Calculated properties

Calculations on Sc2ZrZnCu2Al3 [Amm2, orthorhombic] with DFT-LDA (remark: doubtful: it includes the strain energy of another functional's geometry) yield a formation energy of -0.44 eV/atom.

Calculations on HfZrTi2S8 [P3m1, trigonal] with rev-vdW-DF2 (remark: doubtful: it includes the strain energy of another functional's geometry) yield a formation energy of -1.58 eV/atom.

Calculations on CaMgAg4 [F-43m, cubic] with DFT (PBEsol) yield a formation energy of -0.23 eV/atom.

Calculations on TiHf [Pmma] with MS1 (remark: doubtful: it includes the strain energy of another functional's geometry) yield a formation energy of 0.02 eV/atom.

With r²SCAN+D3(BJ)-ATM, we obtain for ordered ReS1.25Se0.75 [Cm, monoclinic] a formation energy of -0.42 eV/atom.

Calculations on In3GaAl2P6 [P-4m2, tetragonal] with DFT (PBEsol) yield a formation energy of -0.35 eV/atom.

With DFT (PBEsol), we obtain for Cu2InBTe3Se [P1, triclinic] a formation energy of -0.05 eV/atom.

With HSE06 hybrid DFT, we obtain for Hf2Ta3Pt [R-3m, rhombohedral] a formation energy of -0.40 eV/atom.

Calculations on CaAlSiN3 [P21] with HSE06 hybrid DFT yield a formation energy of -1.39 eV/atom.

With DFT (PBEsol), we obtain for Si4GeSn3 [Cmm2] a formation energy of 0.13 eV/atom.

Calculations on LaYSbN2 [I4mm, tetragonal] with vdW-DF2 yield a formation energy of -0.91 eV/atom.

Calculations on NiAuIn2 [P-3m1] with r2SCAN meta-GGA yield a formation energy of -0.22 eV/atom.